Computed values

Within DFT-r2SCAN, NiAs-type magnesium selenide (P6_3/mmc) is found to have a volume of 21 Å³/atom. The (100) surface of AlNbMoO6 (Cmmm) was studied in RPBE, where its adsorption energy of H by RPBE equals -0.37 eV. When HfSiTe (P4/nmm) is measured, the density is 8.47 g/cm³ (calculated from lattice parameters). Within vdW-DF-cx, hafnium silicon telluride (HfSiTe) (P4/nmm) is found to have a density of 8.72 g/cm³, an energy above competing phases of -37 meV/atom and a states at Fermi level of 0.19 per eV per atom. CdZn2BeS4 (I-42m) was studied in r2SCAN+rVV10, where its bulk modulus equals 80 GPa.